Task: estimate the GGA-PBEsol result for the (110) surface plane of Ti-Ru-Co-Cu compound Ti4RuCoCu2 (No. 99) (8.6 Å film).
Answer: work function 4.37 eV